Relaxed structures from a DFT study of interstitial H in amorphous Ga-Sn-Zn oxide (Ga:Sn:Zn = 1:2:4)

They can include metastable forms and reference structures, such as a clean host or a free molecule. Learned potentials proposed many of the starting structures, and made any amorphous part.

A periodic cell (Ga10HO95Sn20Zn40, charge +1), relaxed in HSE06:
166
Lattice="12.7507 0 0 0 12.7507 0 0 0 12.7507" pbc="T T T"
O 4.277 11.946 0.066
O 7.287 6.628 0.226
Sn 9.242 6.718 0.202
Zn 0.81 8.701 0.281
O 4.046 7.016 0.396
O 0.168 2.002 0.578
Ga 3.741 0.82 0.7
Zn 8.606 0.646 0.828
Ga 5.65 10.866 0.76
Zn 10.947 10.995 0.839
O 10.086 1.999 0.931
O 2.505 4.061 0.94
O 10.968 7.529 0.861
O 2.24 9.876 0.862
Zn 0.739 0.18 1.019
O 10.05 4.984 1.033
Sn 4.16 5.146 1.064
Zn 6.606 3.15 1.259
Sn 12.036 5.789 1.329
O 7.251 9.458 1.26
O 5.091 1.783 1.412
Zn 3.497 8.494 1.449
O 0.803 7.093 1.619
O 6.765 12.064 1.657
O 2.421 0.338 1.897
O 12.372 11.686 1.906
Zn 6.898 7.553 1.964
O 4.689 9.963 2.035
Zn 11.699 2.456 2.074
O 5.777 4.612 2.094
O 7.606 1.766 2.226
O 9.97 9.872 2.258
O 8.795 7.038 2.372
Sn 8.232 10.821 2.435
Zn 3.095 11.159 2.452
O 12.544 4.227 2.569
O 9.281 12.521 2.586
Zn 1.848 4.285 2.857
Zn 9.199 5.146 2.856
O 3.471 5.42 2.931
Sn 5.958 0.779 2.987
Sn 10.402 8.125 3.054
O 11.093 6.202 3.336
O 3.016 8.18 3.319
O 12.325 8.875 3.303
Ga 12.694 10.757 3.429
O 4.406 12.461 3.507
Sn 1.171 7.651 3.562
Zn 2.936 0.974 3.732
Sn 9.042 1.512 3.716
O 11.059 1.807 3.731
O 8.738 3.589 3.746
O 5.993 7.601 3.674
Zn 5.587 9.586 3.722
Zn 4.724 4.022 3.813
O 1.774 10.76 3.888
Zn 4.214 6.824 3.992
O 2.766 3.012 4.067
O 7.331 10.378 4.098
O 5.486 2.319 4.27
O 1.089 5.826 4.308
O 7.286 0.538 4.681
Sn 12.088 4.996 4.668
O 9.865 8.536 4.945
O 11.831 11.303 4.924
O 4.42 9.844 5.229
O 4.909 5.451 5.318
O 1.867 0.797 5.356
O 0.185 3.293 5.399
Zn 6.606 6.764 5.369
Ga 11.22 2.222 5.548
O 1.425 8.345 5.485
Zn 8.647 4.255 5.564
O 9.472 1.469 5.75
O 10.62 4.04 5.744
Sn 2.498 10.001 5.65
Zn 7.529 11.51 5.654
Ga 6.411 1.908 5.799
O 8.409 6.228 5.762
Zn 10.591 10.198 5.839
Sn 2.015 2.653 5.891
Zn 0.395 12.378 5.86
O 11.744 6.28 6.267
O 7.159 3.442 6.455
Sn 9.874 7.35 6.609
O 11.866 0.861 6.741
O 3.831 2.97 6.827
Zn 0.275 7.679 6.838
O 1.525 11.191 6.842
Ga 4.324 4.789 6.904
O 5.726 7.69 6.918
Ga 5.164 9.472 6.894
O 9.146 11.119 6.851
O 11.368 8.779 7.086
O 6.569 10.592 7.065
Zn 9.823 0.152 7.167
O 5.772 0.934 7.209
O 2.563 5.228 7.578
O 3.455 9.587 7.604
Zn 11.303 4.784 7.663
O 1.247 2.655 7.841
H 2.28 6.154 7.783
Zn 7.154 4.173 8.212
O 9.825 5.968 8.166
O 8.877 8.409 8.207
Ga 12.466 1.643 8.288
O 11.155 2.942 8.338
O 5.502 5.186 8.257
Ga 7.876 10.075 8.28
Sn 4.509 1.613 8.478
O 1.301 7.476 8.487
Zn 2.409 11.215 8.569
Sn 5.872 7.125 8.835
Zn 11.86 9.409 8.774
O 3.083 0.327 9.046
O 9.859 0.605 9.112
Sn 1.799 4.069 9.193
O 6.484 9.005 9.215
O 12.592 5.054 9.276
Zn 2.608 8.727 9.286
Ga 9.774 2.416 9.408
O 8.121 3.119 9.391
O 0.731 10.281 9.43
O 0.288 0.402 9.513
O 3.568 3.054 9.507
Sn 9.254 7.042 9.743
O 7.921 11.295 9.695
O 7.341 6.245 9.887
O 4.298 7.631 9.936
O 11.434 7.731 10.031
O 10.804 10.621 9.97
O 5.625 1.338 10.222
Sn 0.502 6.762 10.194
O 3.342 10.337 10.267
Zn 5.097 9.633 10.359
Sn 1.944 1.054 10.537
O 2.135 5.492 10.502
O 1.018 2.825 10.62
Sn 9.483 12.064 10.68
Sn 12.575 11.42 10.763
Zn 6.486 12.305 10.766
Zn 7.269 2.235 10.876
Zn 11.367 4.605 10.854
O 10.457 2.932 11.062
O 9.755 5.742 11.207
Zn 4.385 3.027 11.281
Zn 3.32 6.766 11.388
O 1.554 7.924 11.371
O 9.062 8.264 11.447
Zn 10.832 9.069 11.43
O 8.1 0.583 11.618
O 11.221 12.625 11.646
Zn 6.723 5.334 11.655
O 6.189 10.558 11.726
O 1.382 12.29 11.781
O 4.888 4.702 11.931
O 3.164 1.718 11.959
Zn 2.836 10.827 12.05
Zn 7.887 9.673 12.128
Zn 11.394 1.666 12.205
O 7.461 3.56 12.291
O 12.602 5.157 12.265
O 12.236 10.011 12.285
Zn 1.156 3.559 12.489
O 9.293 11.013 12.469
Zn 9.345 3.482 12.69

A periodic cell (Ga10HO95Sn20Zn40, charge +1), relaxed in r2SCAN:
166
Lattice="12.7507 0 0 0 12.7507 0 0 0 12.7507" pbc="T T T"
O 4.338 12.044 0.052
O 7.253 6.649 0.186
Sn 9.226 6.709 0.184
Zn 0.868 8.742 0.262
O 4.064 7.049 0.372
O 0.182 1.971 0.595
Ga 3.741 0.878 0.733
Zn 8.62 0.655 0.84
O 10.952 7.563 0.845
Ga 5.658 10.893 0.777
Zn 10.945 11.02 0.824
O 10.111 2.003 0.935
O 2.445 4.197 0.949
O 2.267 9.93 0.87
Zn 0.769 0.142 0.998
O 10.088 4.981 1.003
Sn 4.182 5.182 1.074
Zn 6.639 3.196 1.302
Sn 12.066 5.819 1.263
O 7.241 9.459 1.284
Zn 3.53 8.534 1.426
O 5.072 1.869 1.451
O 0.828 7.138 1.562
O 6.764 12.091 1.684
O 2.422 0.382 1.931
O 12.374 11.689 1.891
Zn 6.867 7.523 1.958
Zn 11.719 2.459 2.082
O 5.824 4.685 2.096
O 4.678 10.022 2.064
O 7.617 1.786 2.212
O 8.775 7.026 2.347
O 9.979 9.901 2.26
O 12.56 4.242 2.494
Sn 8.227 10.833 2.471
Zn 3.116 11.221 2.525
O 9.301 12.536 2.587
Zn 1.849 4.336 2.898
Zn 9.22 5.151 2.851
O 3.497 5.447 2.944
Sn 5.954 0.817 3.012
Sn 10.394 8.135 3.033
O 11.086 6.208 3.31
O 3.039 8.201 3.294
O 12.325 8.89 3.302
Ga 12.681 10.775 3.43
Sn 1.184 7.677 3.531
O 4.377 12.53 3.567
Sn 9.042 1.535 3.727
O 11.068 1.845 3.747
O 8.721 3.619 3.749
O 5.981 7.604 3.676
Zn 5.591 9.58 3.735
Zn 2.91 1.06 3.798
Zn 4.73 4.054 3.839
O 1.764 10.784 3.899
Zn 4.197 6.846 4.04
O 2.789 3.101 4.136
O 7.315 10.391 4.139
O 5.548 2.384 4.285
O 1.081 5.836 4.257
O 7.287 0.551 4.688
Sn 12.073 5.012 4.662
O 9.86 8.575 4.932
O 11.83 11.338 4.926
O 4.409 9.859 5.228
O 1.85 0.919 5.408
O 0.162 3.326 5.437
O 4.896 5.453 5.35
Zn 6.577 6.744 5.376
O 1.451 8.328 5.483
Ga 11.217 2.251 5.576
Zn 8.62 4.273 5.58
O 8.39 6.249 5.728
Sn 2.48 10.021 5.676
Zn 7.477 11.551 5.692
O 9.446 1.519 5.771
Ga 6.418 1.948 5.849
O 10.585 4.073 5.757
Zn 10.58 10.24 5.834
Zn 0.416 12.446 5.83
Sn 2.041 2.804 6.011
O 11.732 6.311 6.249
O 7.137 3.511 6.506
Sn 9.85 7.371 6.588
O 11.802 0.822 6.73
O 4.036 2.794 6.817
Zn 0.225 7.723 6.771
Ga 4.265 4.708 6.907
O 5.711 7.702 6.911
Ga 5.127 9.481 6.905
O 9.119 11.121 6.856
O 1.471 11.211 6.854
Zn 9.801 0.15 7.14
O 11.366 8.813 7.082
O 6.538 10.596 7.096
O 5.974 0.873 7.273
O 2.406 4.804 7.276
Zn 11.291 4.782 7.646
O 3.419 9.589 7.632
O 1.223 2.467 7.907
O 9.81 5.963 8.14
H 1.896 6.762 8.176
O 8.88 8.425 8.201
Ga 12.39 1.556 8.303
O 11.133 2.928 8.325
Zn 7.11 4.25 8.274
O 5.373 5.168 8.311
Ga 7.859 10.078 8.297
Sn 4.583 1.548 8.444
O 1.272 7.442 8.494
Zn 2.449 11.186 8.539
Sn 5.814 7.12 8.827
Zn 11.835 9.384 8.795
O 3.173 0.227 9.03
O 9.893 0.593 9.103
Sn 1.753 4.034 9.103
O 12.567 5.037 9.243
O 6.513 8.975 9.267
Ga 9.731 2.408 9.38
O 8.078 3.11 9.396
O 0.316 0.327 9.492
O 3.457 2.873 9.543
O 0.772 10.182 9.45
Zn 2.445 8.812 9.587
Sn 9.235 7.034 9.725
O 7.908 11.306 9.709
O 7.317 6.172 9.815
O 4.26 7.669 9.944
O 11.452 7.727 10.043
O 10.838 10.62 9.97
O 5.61 1.358 10.29
O 3.379 10.397 10.323
Sn 2.007 1.089 10.437
O 2.188 5.499 10.362
Sn 0.435 6.633 10.408
Zn 5.104 9.634 10.358
O 0.962 2.819 10.629
Sn 9.498 12.055 10.682
Zn 11.323 4.536 10.797
Sn 12.623 11.412 10.762
Zn 6.476 12.304 10.819
Zn 7.28 2.234 10.912
O 10.424 2.89 11.058
Zn 4.439 2.999 11.238
O 9.708 5.705 11.179
O 1.61 7.935 11.329
Zn 3.413 6.646 11.352
O 9.056 8.264 11.429
Zn 10.839 9.056 11.467
O 8.109 0.58 11.644
Zn 6.714 5.33 11.624
O 6.192 10.552 11.75
O 11.243 12.609 11.673
O 1.431 12.33 11.763
O 4.848 4.724 11.884
O 3.084 1.815 12.024
O 12.548 5.429 12.066
Zn 7.877 9.649 12.147
Zn 2.889 10.914 12.094
Zn 11.418 1.661 12.197
O 7.455 3.583 12.304
O 12.267 10.003 12.287
Zn 1.414 3.252 12.501
O 9.306 10.975 12.456
Zn 9.34 3.471 12.699

A periodic cell (Ga10HO95Sn20Zn40, charge +1), relaxed in HSE06:
166
Lattice="12.7507 0 0 0 12.7507 0 0 0 12.7507" pbc="T T T"
O 4.331 12.015 0.044
O 7.281 6.636 0.226
Sn 9.238 6.724 0.194
Zn 0.858 8.76 0.254
O 4.06 7.023 0.397
O 0.175 1.971 0.576
Ga 3.741 0.848 0.714
Zn 8.613 0.661 0.83
Ga 5.659 10.884 0.773
Zn 10.95 10.985 0.84
O 10.098 2.012 0.92
O 10.94 7.57 0.881
O 2.277 9.919 0.861
Zn 0.747 0.143 1
O 2.458 4.171 0.952
O 10.091 4.998 1.002
Sn 4.176 5.163 1.085
Zn 6.616 3.175 1.28
Sn 12.058 5.843 1.28
O 7.259 9.467 1.281
O 5.08 1.823 1.428
Zn 3.52 8.513 1.442
O 0.811 7.153 1.583
O 6.768 12.08 1.675
O 2.419 0.349 1.898
O 12.379 11.668 1.902
Zn 6.894 7.543 1.981
O 4.693 9.992 2.05
Zn 11.707 2.487 2.058
O 5.792 4.638 2.11
O 7.61 1.777 2.222
O 9.969 9.892 2.282
O 8.789 7.03 2.372
O 12.552 4.263 2.484
Sn 8.227 10.833 2.463
Zn 3.104 11.178 2.495
O 9.287 12.532 2.577
Zn 9.237 5.147 2.839
Zn 1.841 4.328 2.884
O 3.487 5.431 2.949
Sn 5.957 0.802 2.996
Sn 10.391 8.129 3.052
O 11.092 6.208 3.327
O 3.023 8.187 3.309
O 12.316 8.879 3.318
Ga 12.686 10.759 3.441
Sn 1.174 7.679 3.545
O 4.394 12.496 3.517
Zn 2.923 1.012 3.742
Sn 9.049 1.526 3.708
O 11.068 1.83 3.714
O 8.75 3.602 3.731
O 5.983 7.596 3.69
Zn 5.584 9.575 3.742
Zn 4.716 4.042 3.861
O 1.767 10.747 3.901
Zn 4.197 6.832 4.036
O 2.765 3.046 4.093
O 7.32 10.386 4.118
O 5.503 2.341 4.278
O 1.072 5.844 4.262
O 7.286 0.544 4.676
Sn 12.08 5.015 4.666
O 11.826 11.31 4.933
O 9.866 8.54 4.951
O 4.409 9.848 5.245
O 1.847 0.833 5.352
O 0.186 3.314 5.38
O 4.865 5.454 5.371
Zn 6.573 6.741 5.398
Ga 11.226 2.237 5.535
O 1.433 8.332 5.49
Zn 8.653 4.273 5.552
O 9.475 1.48 5.731
O 10.62 4.052 5.741
Sn 2.489 9.997 5.676
Zn 7.503 11.523 5.674
Ga 6.43 1.923 5.807
O 8.393 6.238 5.773
Zn 10.584 10.205 5.848
Sn 2.016 2.685 5.928
Zn 0.397 12.396 5.857
O 11.735 6.287 6.261
O 7.192 3.449 6.456
Sn 9.859 7.357 6.613
O 11.843 0.862 6.727
O 3.873 2.915 6.836
Zn 0.25 7.682 6.807
O 9.132 11.123 6.85
O 1.514 11.204 6.847
O 5.712 7.698 6.93
Ga 5.136 9.474 6.922
Ga 4.191 4.818 6.959
Zn 9.821 0.153 7.141
O 11.373 8.778 7.096
O 6.545 10.597 7.083
O 5.853 0.938 7.238
O 2.474 5.172 7.564
O 3.425 9.577 7.634
Zn 11.312 4.795 7.671
O 1.234 2.598 7.85
Zn 7.106 4.177 8.206
O 9.831 5.982 8.17
H 1.877 6.674 8.185
O 8.882 8.423 8.215
Ga 12.441 1.626 8.283
O 11.142 2.943 8.334
O 5.448 5.177 8.28
Ga 7.855 10.075 8.292
Sn 4.525 1.614 8.445
O 1.29 7.403 8.527
Zn 2.466 11.193 8.543
Sn 5.831 7.117 8.838
Zn 11.844 9.364 8.806
O 3.138 0.287 9.025
O 9.854 0.604 9.096
Sn 1.793 4.099 9.139
O 6.482 8.992 9.224
O 12.581 5.055 9.279
Ga 9.747 2.414 9.382
O 8.097 3.124 9.383
O 0.762 10.213 9.438
O 0.314 0.367 9.469
O 3.492 2.95 9.543
Zn 2.467 8.788 9.538
Sn 9.225 7.043 9.743
O 7.917 11.296 9.707
O 7.316 6.242 9.876
O 4.287 7.65 9.964
O 10.832 10.633 9.95
O 11.457 7.73 10.064
O 5.606 1.376 10.257
O 3.374 10.391 10.3
Sn 0.438 6.647 10.437
Zn 5.101 9.617 10.371
Sn 1.981 1.081 10.455
O 2.138 5.462 10.534
O 0.99 2.822 10.6
Sn 12.606 11.426 10.734
Sn 9.496 12.062 10.667
Zn 11.317 4.571 10.808
Zn 6.484 12.308 10.799
Zn 7.286 2.236 10.885
O 10.432 2.913 11.052
O 9.7 5.727 11.194
Zn 4.444 2.99 11.252
O 1.603 7.968 11.322
Zn 3.393 6.672 11.375
O 9.059 8.267 11.442
Zn 10.827 9.089 11.438
O 8.109 0.577 11.624
O 11.239 12.63 11.617
Zn 6.719 5.338 11.653
O 6.191 10.552 11.745
O 1.409 12.322 11.74
O 4.871 4.696 11.93
O 3.084 1.79 12.008
O 12.514 5.472 12.094
Zn 7.888 9.671 12.146
Zn 2.875 10.903 12.07
Zn 11.4 1.665 12.19
O 7.457 3.567 12.299
O 12.259 10.026 12.267
O 9.328 10.985 12.438
Zn 1.413 3.262 12.488
Zn 9.342 3.492 12.687

A periodic cell (Ga10HO95Sn20Zn40, charge +1), relaxed in r2SCAN:
166
Lattice="12.7507 0 0 0 12.7507 0 0 0 12.7507" pbc="T T T"
O 4.289 11.998 0.102
O 7.257 6.594 0.242
Sn 9.224 6.714 0.205
O 4.02 7.115 0.41
Zn 0.8 8.752 0.373
O 0.163 2.063 0.544
Ga 3.745 0.9 0.69
Zn 8.598 0.687 0.793
O 10.981 7.554 0.811
Ga 5.639 10.844 0.755
Zn 10.942 11.096 0.844
O 10.073 2.055 0.926
O 2.49 4.144 0.909
O 2.245 9.94 0.889
Zn 0.756 0.257 1.027
O 10.075 4.986 1.026
Sn 4.15 5.25 1.096
O 7.221 9.444 1.234
Zn 6.602 3.197 1.276
Sn 12.055 5.816 1.28
O 5.094 1.846 1.414
Zn 3.482 8.55 1.518
O 0.831 7.114 1.625
O 6.758 12.072 1.618
O 2.431 0.448 1.916
O 12.382 11.761 1.911
Zn 6.87 7.54 1.956
Zn 11.696 2.499 2.052
O 5.757 4.652 2.112
O 4.688 10.001 2.089
O 7.612 1.792 2.186
O 10.007 9.898 2.238
O 8.798 7.059 2.361
Sn 8.249 10.832 2.365
Zn 3.129 11.272 2.433
O 12.572 4.249 2.504
O 9.312 12.541 2.508
Zn 1.847 4.311 2.87
Zn 9.226 5.176 2.875
O 3.426 5.519 2.938
Sn 5.965 0.787 2.962
Sn 10.413 8.156 3.062
O 11.114 6.226 3.326
O 12.35 8.917 3.276
O 3.01 8.264 3.437
Ga 12.706 10.806 3.421
O 4.392 12.499 3.531
Sn 1.157 7.64 3.596
Sn 9.054 1.532 3.685
O 11.083 1.82 3.702
O 8.743 3.613 3.73
O 5.988 7.599 3.67
Zn 2.958 1.065 3.796
Zn 4.709 4.023 3.808
Zn 5.638 9.6 3.752
O 1.798 10.83 3.839
O 2.81 3.11 4.111
Zn 4.213 6.844 4.061
O 7.387 10.38 4.058
O 5.509 2.326 4.244
O 1.098 5.806 4.311
O 7.315 0.547 4.633
Sn 12.084 4.998 4.687
O 9.906 8.581 4.96
O 11.943 11.312 4.985
O 4.934 5.396 5.302
Zn 6.641 6.673 5.314
O 4.516 9.851 5.306
O 1.9 0.93 5.41
O 0.179 3.284 5.393
Ga 11.263 2.2 5.531
O 1.381 8.352 5.533
Sn 2.56 9.955 5.496
Zn 8.647 4.224 5.572
Zn 7.602 11.56 5.584
O 9.499 1.468 5.73
O 8.463 6.216 5.681
Ga 6.358 1.889 5.813
O 10.606 4.03 5.755
Zn 10.7 10.201 5.889
Zn 0.538 12.41 5.892
Sn 2.069 2.819 5.999
O 11.768 6.284 6.286
O 7.141 3.441 6.439
Sn 9.889 7.357 6.605
O 11.86 0.796 6.734
O 4.092 2.747 6.789
O 5.735 7.574 6.837
O 1.756 11.184 6.794
Ga 4.316 4.654 6.865
O 9.204 11.109 6.851
Zn 0.328 7.623 6.953
Ga 5.334 9.397 6.956
O 6.654 10.627 6.957
Zn 9.861 0.146 7.137
O 11.382 8.768 7.14
O 5.953 0.815 7.238
O 2.44 4.722 7.169
Zn 11.263 4.751 7.644
O 3.504 9.341 7.608
O 1.219 2.482 7.894
H 3.24 8.44 7.851
Zn 7.072 4.099 8.211
O 9.809 5.958 8.157
O 8.839 8.407 8.208
Ga 7.943 10.118 8.196
Ga 12.387 1.595 8.301
O 11.078 2.906 8.325
O 5.414 5.119 8.287
Sn 4.583 1.499 8.447
Zn 2.409 11.181 8.584
O 1.119 7.664 8.712
Sn 5.842 7.074 8.79
O 6.263 9.085 8.918
Zn 11.87 9.305 8.87
O 3.101 0.247 9.032
Sn 1.784 4.071 9.038
O 9.837 0.562 9.111
O 12.557 5.017 9.225
Ga 9.686 2.376 9.394
O 8.036 3.094 9.427
O 3.515 2.929 9.49
O 0.716 10.342 9.459
O 0.24 0.404 9.56
Sn 9.271 7.039 9.749
O 7.917 11.172 9.734
O 7.324 6.279 9.881
Zn 2.096 8.908 9.908
O 4.354 7.619 9.995
O 10.822 10.611 10.014
O 11.374 7.7 10.133
O 5.648 1.169 10.187
Sn 0.44 6.628 10.337
Zn 5.025 9.525 10.338
O 3.3 10.367 10.303
O 2.191 5.474 10.382
Sn 1.97 1.121 10.463
O 1.002 2.882 10.593
Sn 9.458 12.032 10.698
Zn 6.446 12.205 10.721
Zn 11.311 4.539 10.784
Sn 12.555 11.482 10.814
Zn 7.156 2.183 10.908
O 10.395 2.899 11.045
O 9.696 5.682 11.207
Zn 4.169 3.256 11.272
Zn 3.428 6.645 11.358
O 1.516 7.859 11.491
O 9.028 8.255 11.459
Zn 10.815 9.068 11.544
O 8.075 0.55 11.621
Zn 6.724 5.349 11.607
O 6.112 10.477 11.696
O 11.169 12.625 11.745
O 1.399 12.365 11.791
O 4.821 4.873 11.885
O 3.153 1.795 11.953
O 12.601 5.282 12.116
Zn 7.839 9.647 12.096
Zn 2.838 10.936 12.1
Zn 11.379 1.695 12.199
O 7.395 3.567 12.267
O 12.256 10.039 12.322
Zn 1.198 3.553 12.438
O 9.268 10.958 12.488
Zn 9.29 3.509 12.666

A periodic cell (Ga10HO95Sn20Zn40, charge +1), relaxed in HSE06:
166
Lattice="12.7507 0 0 0 12.7507 0 0 0 12.7507" pbc="T T T"
O 4.279 11.983 0.136
Sn 9.24 6.72 0.203
O 7.285 6.586 0.257
O 4.002 7.097 0.41
Zn 0.792 8.755 0.353
O 0.144 2.055 0.543
Ga 3.742 0.892 0.697
Zn 8.589 0.692 0.806
O 10.976 7.548 0.839
Ga 5.648 10.847 0.763
O 10.055 2.064 0.917
O 2.502 4.125 0.901
O 2.243 9.928 0.875
Zn 10.952 11.056 0.852
Zn 0.747 0.257 1.045
O 10.084 4.995 1.016
Sn 4.134 5.246 1.097
O 7.239 9.459 1.245
Zn 6.583 3.179 1.267
Sn 12.054 5.826 1.286
O 5.101 1.815 1.418
Zn 3.476 8.545 1.514
O 0.816 7.121 1.631
O 6.765 12.065 1.636
O 2.427 0.452 1.919
O 12.383 11.739 1.919
Zn 11.673 2.521 2.045
Zn 6.9 7.554 1.968
O 5.724 4.628 2.102
O 4.697 9.986 2.081
O 7.605 1.787 2.206
O 9.992 9.889 2.256
O 8.815 7.059 2.366
Sn 8.246 10.832 2.393
Zn 3.136 11.267 2.424
O 12.571 4.263 2.491
O 9.296 12.538 2.52
Zn 1.844 4.31 2.87
Zn 9.251 5.168 2.862
O 3.414 5.519 2.929
Sn 5.967 0.781 2.97
Sn 10.414 8.146 3.067
O 11.112 6.217 3.335
O 12.345 8.906 3.289
O 3.004 8.25 3.429
Ga 12.711 10.794 3.431
O 4.396 12.497 3.521
Sn 1.157 7.646 3.589
Sn 9.048 1.532 3.69
O 11.069 1.823 3.691
O 8.751 3.607 3.722
O 5.991 7.591 3.673
Zn 2.964 1.065 3.807
Zn 4.702 4.017 3.813
Zn 5.627 9.589 3.755
O 1.804 10.812 3.837
O 2.803 3.118 4.123
Zn 4.214 6.833 4.052
O 7.378 10.377 4.066
O 5.492 2.306 4.248
O 1.076 5.827 4.309
O 7.31 0.547 4.636
Sn 12.083 5.007 4.695
O 9.914 8.556 4.962
O 11.959 11.294 4.997
O 4.93 5.391 5.308
Zn 6.638 6.678 5.328
O 4.504 9.836 5.314
O 1.891 0.951 5.41
O 0.182 3.299 5.384
Ga 11.263 2.203 5.515
O 1.391 8.361 5.522
Sn 2.56 9.958 5.493
Zn 8.65 4.226 5.559
Zn 7.592 11.553 5.592
O 9.508 1.458 5.713
O 10.616 4.028 5.744
O 8.459 6.216 5.719
Ga 6.349 1.879 5.811
Zn 10.695 10.189 5.889
Zn 0.545 12.412 5.896
Sn 2.064 2.83 5.998
O 11.759 6.279 6.287
O 7.158 3.412 6.432
Sn 9.891 7.353 6.616
O 11.867 0.814 6.73
O 4.066 2.757 6.798
O 9.201 11.111 6.845
O 1.791 11.197 6.782
Ga 4.31 4.658 6.872
Zn 0.325 7.625 6.928
O 5.736 7.579 6.851
Ga 5.329 9.396 6.965
O 6.65 10.62 6.968
Zn 9.866 0.149 7.136
O 11.374 8.758 7.141
O 5.906 0.826 7.234
O 2.439 4.731 7.178
Zn 11.264 4.752 7.649
O 3.512 9.347 7.62
O 1.219 2.507 7.89
H 3.258 8.451 7.871
Zn 7.076 4.081 8.196
O 9.824 5.974 8.171
O 8.845 8.402 8.213
Ga 7.943 10.109 8.195
Ga 12.398 1.61 8.292
O 11.083 2.908 8.33
O 5.437 5.131 8.267
Sn 4.566 1.513 8.455
Zn 2.425 11.199 8.583
O 1.078 7.697 8.711
Sn 5.859 7.074 8.791
O 6.272 9.076 8.923
Zn 11.901 9.286 8.869
O 3.083 0.282 9.046
Sn 1.801 4.074 9.038
O 9.825 0.568 9.111
O 12.566 5.018 9.236
Ga 9.695 2.379 9.397
O 8.045 3.089 9.421
O 3.548 2.972 9.475
O 0.724 10.375 9.453
O 0.233 0.431 9.569
O 7.933 11.168 9.726
Sn 9.27 7.041 9.755
O 7.329 6.293 9.885
Zn 2.075 8.927 9.918
O 4.378 7.603 9.992
O 10.836 10.629 9.982
O 11.369 7.697 10.14
O 5.658 1.161 10.161
Sn 0.437 6.635 10.319
Zn 5.028 9.51 10.344
O 3.307 10.364 10.304
O 2.183 5.495 10.354
Sn 1.955 1.117 10.484
O 1.049 2.893 10.596
Sn 9.467 12.031 10.683
Zn 6.464 12.2 10.701
Zn 11.312 4.558 10.793
Sn 12.549 11.493 10.802
Zn 7.17 2.166 10.894
O 10.403 2.911 11.041
O 9.697 5.694 11.212
Zn 4.14 3.264 11.28
Zn 3.442 6.631 11.347
O 1.499 7.854 11.475
O 9.022 8.242 11.459
Zn 10.778 9.122 11.496
O 8.088 0.53 11.621
Zn 6.723 5.351 11.626
O 6.111 10.481 11.703
O 11.165 12.629 11.716
O 1.387 12.363 11.783
O 3.173 1.763 11.94
O 4.814 4.872 11.898
O 12.602 5.287 12.132
Zn 7.841 9.652 12.103
Zn 2.837 10.943 12.098
Zn 11.355 1.687 12.204
O 7.387 3.552 12.264
O 12.251 10.046 12.294
O 9.314 10.917 12.436
Zn 1.165 3.566 12.457
Zn 9.287 3.521 12.65
